Simulation summary

r2SCAN + SOC run on lanthanum zinc titanium oxide (La₂ZnTi₂O₈) [P-4m2], conduction-band electrons finished: 900 K Seebeck coefficient when doped to 1e+18 carriers per cubic centimeter = -666 μV K⁻¹, 900 K Seebeck coefficient when doped to 1e+19 carriers per cubic centimeter = -468 μV K⁻¹, 900 K Seebeck coefficient when doped to 1e+20 carriers per cubic centimeter = -270 μV K⁻¹, 900 K Seebeck coefficient when doped to 1e+21 carriers per cubic centimeter = -83 μV K⁻¹
r2SCAN + SOC run on barium lanthanum titanium oxide (BaLa₂Ti₃O₁₀) [Cmcm], p-type transport finished: 900 K Seebeck coefficient when doped to 1e+18 carriers per cubic centimeter = 834 μV K⁻¹, 900 K Seebeck coefficient when doped to 1e+19 carriers per cubic centimeter = 636 μV K⁻¹, 900 K Seebeck coefficient when doped to 1e+20 carriers per cubic centimeter = 438 μV K⁻¹, 900 K Seebeck coefficient when doped to 1e+21 carriers per cubic centimeter = 242 μV K⁻¹
HSE06 + SOC run on Al₂Ge₂O₇ [C2/c], p-type transport (remark: The holes are so heavy that they may hop rather than move in bands, which the calculation assumes) finished: 900 K Seebeck coefficient when doped to 1e+18 carriers per cubic centimeter = 848 μV K⁻¹, 900 K Seebeck coefficient when doped to 1e+19 carriers per cubic centimeter = 650 μV K⁻¹, 900 K Seebeck coefficient when doped to 1e+20 carriers per cubic centimeter = 452 μV K⁻¹, 900 K Seebeck coefficient when doped to 1e+21 carriers per cubic centimeter = 256 μV K⁻¹
HSE06 + SOC run on monoclinic AsSi [C2/m], p-type transport finished: 900 K Seebeck coefficient when doped to 1e+18 carriers per cubic centimeter = 625 μV K⁻¹, 900 K Seebeck coefficient when doped to 1e+19 carriers per cubic centimeter = 426 μV K⁻¹, 900 K Seebeck coefficient when doped to 1e+20 carriers per cubic centimeter = 227 μV K⁻¹, 900 K Seebeck coefficient when doped to 1e+21 carriers per cubic centimeter = 56 μV K⁻¹
r2SCAN + SOC run on Ag₂GeMgS₄ [I-4], conduction-band electrons finished: 900 K Seebeck coefficient when doped to 1e+18 carriers per cubic centimeter = -460 μV K⁻¹, 900 K Seebeck coefficient when doped to 1e+19 carriers per cubic centimeter = -268 μV K⁻¹, 900 K Seebeck coefficient when doped to 1e+20 carriers per cubic centimeter = -120 μV K⁻¹
HSE06 + SOC run on strontium gallium arsenide (SrGa₂As₂) [P2/m], p-type transport finished: 900 K Seebeck coefficient when doped to 1e+18 carriers per cubic centimeter = 486 μV K⁻¹, 900 K Seebeck coefficient when doped to 1e+19 carriers per cubic centimeter = 349 μV K⁻¹, 900 K Seebeck coefficient when doped to 1e+20 carriers per cubic centimeter = 161 μV K⁻¹
HSE06 + SOC run on 1T-PtS₂, conduction-band electrons finished: 900 K Seebeck coefficient when doped to 1e+18 carriers per cubic centimeter = -757 μV K⁻¹, 900 K Seebeck coefficient when doped to 1e+19 carriers per cubic centimeter = -568 μV K⁻¹, 900 K Seebeck coefficient when doped to 1e+20 carriers per cubic centimeter = -373 μV K⁻¹, 900 K Seebeck coefficient when doped to 1e+21 carriers per cubic centimeter = -194 μV K⁻¹
r2SCAN + SOC run on BaGa₂S₆Si [P1], p-type transport finished: 900 K Seebeck coefficient when doped to 1e+18 carriers per cubic centimeter = 801 μV K⁻¹, 900 K Seebeck coefficient when doped to 1e+19 carriers per cubic centimeter = 602 μV K⁻¹, 900 K Seebeck coefficient when doped to 1e+20 carriers per cubic centimeter = 404 μV K⁻¹, 900 K Seebeck coefficient when doped to 1e+21 carriers per cubic centimeter = 206 μV K⁻¹
r2SCAN + SOC run on magnesium mercury oxide (MgHgO₂) [R-3m], conduction-band electrons finished: 900 K Seebeck coefficient when doped to 1e+18 carriers per cubic centimeter = -704 μV K⁻¹, 900 K Seebeck coefficient when doped to 1e+19 carriers per cubic centimeter = -506 μV K⁻¹, 900 K Seebeck coefficient when doped to 1e+20 carriers per cubic centimeter = -309 μV K⁻¹, 900 K Seebeck coefficient when doped to 1e+21 carriers per cubic centimeter = -129 μV K⁻¹
HSE06 + SOC run on Lu₂O₇Si₂ [P4₃2₁2], conduction-band electrons finished: 900 K Seebeck coefficient when doped to 1e+18 carriers per cubic centimeter = -535 μV K⁻¹, 900 K Seebeck coefficient when doped to 1e+19 carriers per cubic centimeter = -338 μV K⁻¹, 900 K Seebeck coefficient when doped to 1e+20 carriers per cubic centimeter = -156 μV K⁻¹
r2SCAN+U + SOC run on Ba2Ni3O8 [C2/m], electrons (remark: The undoped crystal's own electrons and holes change the coefficient by 10 μV/K or more up to 10¹⁸ per cm³ at 600 K and up to 10¹⁹ at 900 K, and the second set's often at heavier doping and lower temperature too. Those values hang on the gap, and on giving electrons and holes the same relaxation time. HSE06 gives these bands a gap of 2.23 eV) finished: 900 K Seebeck coefficient when doped to 1e+18 carriers per cubic centimeter = -99 μV K⁻¹, 900 K Seebeck coefficient when doped to 1e+19 carriers per cubic centimeter = -454 μV K⁻¹, 900 K Seebeck coefficient when doped to 1e+20 carriers per cubic centimeter = -451 μV K⁻¹, 900 K Seebeck coefficient when doped to 1e+21 carriers per cubic centimeter = -258 μV K⁻¹
HSE06 + SOC run on Ag₂O₆PV [C2/m], conduction-band electrons finished: 900 K Seebeck coefficient when doped to 1e+18 carriers per cubic centimeter = -812 μV K⁻¹, 900 K Seebeck coefficient when doped to 1e+19 carriers per cubic centimeter = -613 μV K⁻¹, 900 K Seebeck coefficient when doped to 1e+20 carriers per cubic centimeter = -414 μV K⁻¹, 900 K Seebeck coefficient when doped to 1e+21 carriers per cubic centimeter = -212 μV K⁻¹
r2SCAN + SOC run on elpasolite K2NaScF6 [Fm-3m], holes (remark: The holes are so heavy that they may hop rather than move in bands, which the calculation assumes) finished: 900 K Seebeck coefficient when doped to 1e+18 carriers per cubic centimeter = 903 μV K⁻¹, 900 K Seebeck coefficient when doped to 1e+19 carriers per cubic centimeter = 704 μV K⁻¹, 900 K Seebeck coefficient when doped to 1e+20 carriers per cubic centimeter = 506 μV K⁻¹, 900 K Seebeck coefficient when doped to 1e+21 carriers per cubic centimeter = 307 μV K⁻¹
HSE06 + SOC run on BiFS₂Sr [P4/nmm], conduction-band electrons finished: 900 K Seebeck coefficient when doped to 1e+18 carriers per cubic centimeter = -234 μV K⁻¹, 900 K Seebeck coefficient when doped to 1e+19 carriers per cubic centimeter = -362 μV K⁻¹, 900 K Seebeck coefficient when doped to 1e+20 carriers per cubic centimeter = -184 μV K⁻¹, 900 K Seebeck coefficient when doped to 1e+21 carriers per cubic centimeter = -54 μV K⁻¹
HSE06 + SOC run on magnesium hafnium nitride (MgHfN₂) [R-3m], p-type transport finished: 900 K Seebeck coefficient when doped to 1e+18 carriers per cubic centimeter = 743 μV K⁻¹, 900 K Seebeck coefficient when doped to 1e+19 carriers per cubic centimeter = 545 μV K⁻¹, 900 K Seebeck coefficient when doped to 1e+20 carriers per cubic centimeter = 350 μV K⁻¹, 900 K Seebeck coefficient when doped to 1e+21 carriers per cubic centimeter = 173 μV K⁻¹
HSE06 + SOC run on silver tin phosphide (Ag₄SnP₁₀) [R3m], p-type transport finished: 900 K Seebeck coefficient when doped to 1e+18 carriers per cubic centimeter = -30 μV K⁻¹, 900 K Seebeck coefficient when doped to 1e+19 carriers per cubic centimeter = 12 μV K⁻¹, 900 K Seebeck coefficient when doped to 1e+20 carriers per cubic centimeter = 131 μV K⁻¹
r2SCAN + SOC run on Cd₃STe₂ [P3m1], conduction-band electrons (remark: The undoped crystal's own electrons and holes change the coefficient by 10 μV/K or more up to 10¹⁸ per cm³ at 600 K and up to 10¹⁹ at 900 K, and the second set's often at heavier doping and lower temperature too. Those values hang on the gap, and on giving electrons and holes the same relaxation time. r2SCAN usually makes a gap too narrow. HSE06 gives these bands a gap of 0.70 eV) finished: 900 K Seebeck coefficient when doped to 1e+18 carriers per cubic centimeter = -167 μV K⁻¹, 900 K Seebeck coefficient when doped to 1e+19 carriers per cubic centimeter = -185 μV K⁻¹, 900 K Seebeck coefficient when doped to 1e+20 carriers per cubic centimeter = -77 μV K⁻¹
r2SCAN + SOC run on AgF₆Sb [Ia-3], conduction-band electrons finished: 900 K Seebeck coefficient when doped to 1e+18 carriers per cubic centimeter = -561 μV K⁻¹, 900 K Seebeck coefficient when doped to 1e+19 carriers per cubic centimeter = -364 μV K⁻¹, 900 K Seebeck coefficient when doped to 1e+20 carriers per cubic centimeter = -177 μV K⁻¹
r2SCAN + SOC run on SrZr2F10 [C2/c], electrons finished: 900 K Seebeck coefficient when doped to 1e+18 carriers per cubic centimeter = -776 μV K⁻¹, 900 K Seebeck coefficient when doped to 1e+19 carriers per cubic centimeter = -577 μV K⁻¹, 900 K Seebeck coefficient when doped to 1e+20 carriers per cubic centimeter = -379 μV K⁻¹, 900 K Seebeck coefficient when doped to 1e+21 carriers per cubic centimeter = -181 μV K⁻¹
r2SCAN + SOC run on MoS₄Se₄W₃ [P-6m2], conduction-band electrons (remark: The undoped crystal's own electrons and holes change the coefficient by 10 μV/K or more up to 10¹⁹ per cm³ at 900 K, and the second set's often at heavier doping and lower temperature too. Those values hang on the gap, and on giving electrons and holes the same relaxation time. r2SCAN usually makes a gap too narrow. HSE06 gives these bands a gap of 0.96 eV) finished: 900 K Seebeck coefficient when doped to 1e+18 carriers per cubic centimeter = -332 μV K⁻¹, 900 K Seebeck coefficient when doped to 1e+19 carriers per cubic centimeter = -430 μV K⁻¹, 900 K Seebeck coefficient when doped to 1e+20 carriers per cubic centimeter = -249 μV K⁻¹, 900 K Seebeck coefficient when doped to 1e+21 carriers per cubic centimeter = -107 μV K⁻¹
HSE06 + SOC run on As₂BaO₇Zn [P2₁/c], p-type transport (remark: The holes are so heavy that they may hop rather than move in bands, which the calculation assumes) finished: 900 K Seebeck coefficient when doped to 1e+18 carriers per cubic centimeter = 842 μV K⁻¹, 900 K Seebeck coefficient when doped to 1e+19 carriers per cubic centimeter = 644 μV K⁻¹, 900 K Seebeck coefficient when doped to 1e+20 carriers per cubic centimeter = 446 μV K⁻¹, 900 K Seebeck coefficient when doped to 1e+21 carriers per cubic centimeter = 247 μV K⁻¹
r2SCAN + SOC run on barium terbium niobium oxide (Ba₂TbNbO₆) [I4/m], p-type transport finished: 900 K Seebeck coefficient when doped to 1e+18 carriers per cubic centimeter = 880 μV K⁻¹, 900 K Seebeck coefficient when doped to 1e+19 carriers per cubic centimeter = 682 μV K⁻¹, 900 K Seebeck coefficient when doped to 1e+20 carriers per cubic centimeter = 484 μV K⁻¹, 900 K Seebeck coefficient when doped to 1e+21 carriers per cubic centimeter = 286 μV K⁻¹
r2SCAN + SOC run on Ba-Ag-Bi compound Ba₂AgBi [Fm-3m], conduction-band electrons (remark: The undoped crystal's own electrons and holes change the coefficient by 10 μV/K or more up to 10¹⁸ per cm³ at 300 K, up to 10¹⁹ at 600 K and up to 10²⁰ at 900 K, and the second set's often at heavier doping and lower temperature too. Those values hang on the gap, and on giving electrons and holes the same relaxation time. r2SCAN usually makes a gap too narrow. HSE06 gives these bands a gap of 0.23 eV) finished: 900 K Seebeck coefficient when doped to 1e+18 carriers per cubic centimeter = -17 μV K⁻¹, 900 K Seebeck coefficient when doped to 1e+19 carriers per cubic centimeter = -51 μV K⁻¹, 900 K Seebeck coefficient when doped to 1e+20 carriers per cubic centimeter = -179 μV K⁻¹, 900 K Seebeck coefficient when doped to 1e+21 carriers per cubic centimeter = -77 μV K⁻¹
r2SCAN + SOC run on Ba3SiO5 [P-43m], electrons finished: 900 K Seebeck coefficient when doped to 1e+18 carriers per cubic centimeter = -530 μV K⁻¹, 900 K Seebeck coefficient when doped to 1e+19 carriers per cubic centimeter = -334 μV K⁻¹, 900 K Seebeck coefficient when doped to 1e+20 carriers per cubic centimeter = -153 μV K⁻¹, 900 K Seebeck coefficient when doped to 1e+21 carriers per cubic centimeter = -77 μV K⁻¹
HSE06 + SOC run on Nb2Rh2GaSb [I-42d], holes finished: 900 K Seebeck coefficient when doped to 1e+18 carriers per cubic centimeter = 401 μV K⁻¹, 900 K Seebeck coefficient when doped to 1e+19 carriers per cubic centimeter = 472 μV K⁻¹, 900 K Seebeck coefficient when doped to 1e+20 carriers per cubic centimeter = 285 μV K⁻¹, 900 K Seebeck coefficient when doped to 1e+21 carriers per cubic centimeter = 135 μV K⁻¹
r2SCAN + SOC run on BaOSrTe [P4/nmm], p-type transport finished: 900 K Seebeck coefficient when doped to 1e+18 carriers per cubic centimeter = 761 μV K⁻¹, 900 K Seebeck coefficient when doped to 1e+19 carriers per cubic centimeter = 563 μV K⁻¹, 900 K Seebeck coefficient when doped to 1e+20 carriers per cubic centimeter = 366 μV K⁻¹, 900 K Seebeck coefficient when doped to 1e+21 carriers per cubic centimeter = 175 μV K⁻¹
r2SCAN + SOC run on In2BP3O12 [P63/m], holes (remark: The holes are so heavy that they may hop rather than move in bands, which the calculation assumes) finished: 900 K Seebeck coefficient when doped to 1e+18 carriers per cubic centimeter = 878 μV K⁻¹, 900 K Seebeck coefficient when doped to 1e+19 carriers per cubic centimeter = 680 μV K⁻¹, 900 K Seebeck coefficient when doped to 1e+20 carriers per cubic centimeter = 482 μV K⁻¹, 900 K Seebeck coefficient when doped to 1e+21 carriers per cubic centimeter = 284 μV K⁻¹
r2SCAN + SOC run on barium magnesium silicide (BaMg₅Si₃) [Cmcm], conduction-band electrons (remark: The undoped crystal's own electrons and holes change the coefficient by 10 μV/K or more up to 10¹⁹ per cm³ at 300 K, up to 10²⁰ at 600 K and up to 10²⁰ at 900 K, and the second set's often at heavier doping and lower temperature too. Those values, of which some even have their sign reversed, hang on the overlap, and on giving electrons and holes the same relaxation time. r2SCAN can close a real gap. HSE06 gives these bands a gap of 0.07 eV) finished: 900 K Seebeck coefficient when doped to 1e+18 carriers per cubic centimeter = -9 μV K⁻¹, 900 K Seebeck coefficient when doped to 1e+19 carriers per cubic centimeter = -16 μV K⁻¹, 900 K Seebeck coefficient when doped to 1e+20 carriers per cubic centimeter = -75 μV K⁻¹, 900 K Seebeck coefficient when doped to 1e+21 carriers per cubic centimeter = -82 μV K⁻¹
r2SCAN + SOC run on orthorhombic Ba₂In₂O₅, p-type transport finished: 900 K Seebeck coefficient when doped to 1e+18 carriers per cubic centimeter = 623 μV K⁻¹, 900 K Seebeck coefficient when doped to 1e+19 carriers per cubic centimeter = 425 μV K⁻¹, 900 K Seebeck coefficient when doped to 1e+20 carriers per cubic centimeter = 227 μV K⁻¹, 900 K Seebeck coefficient when doped to 1e+21 carriers per cubic centimeter = 58 μV K⁻¹
r2SCAN + SOC run on Ca2NBr [R-3m], electrons finished: 900 K Seebeck coefficient when doped to 1e+18 carriers per cubic centimeter = -685 μV K⁻¹, 900 K Seebeck coefficient when doped to 1e+19 carriers per cubic centimeter = -486 μV K⁻¹, 900 K Seebeck coefficient when doped to 1e+20 carriers per cubic centimeter = -291 μV K⁻¹, 900 K Seebeck coefficient when doped to 1e+21 carriers per cubic centimeter = -119 μV K⁻¹
r2SCAN + SOC run on MgGaN [P4/nmm], electrons (remark: The undoped crystal's own electrons and holes change the coefficient by 10 μV/K or more up to 10²¹ per cm³ at 300 K, up to 10²¹ at 600 K and up to 10²¹ at 900 K, and the second set's often at heavier doping and lower temperature too. Those values hang on the overlap, and on giving electrons and holes the same relaxation time. r2SCAN can close a real gap) finished: 900 K Seebeck coefficient when doped to 1e+18 carriers per cubic centimeter = -6 μV K⁻¹, 900 K Seebeck coefficient when doped to 1e+19 carriers per cubic centimeter = -6 μV K⁻¹, 900 K Seebeck coefficient when doped to 1e+20 carriers per cubic centimeter = -6 μV K⁻¹, 900 K Seebeck coefficient when doped to 1e+21 carriers per cubic centimeter = -6 μV K⁻¹
HSE06 + SOC run on yttrium aluminum fluoride (Y₂AlF₉) [P-3m1], p-type transport finished: 900 K Seebeck coefficient when doped to 1e+18 carriers per cubic centimeter = 890 μV K⁻¹, 900 K Seebeck coefficient when doped to 1e+19 carriers per cubic centimeter = 691 μV K⁻¹, 900 K Seebeck coefficient when doped to 1e+20 carriers per cubic centimeter = 493 μV K⁻¹, 900 K Seebeck coefficient when doped to 1e+21 carriers per cubic centimeter = 294 μV K⁻¹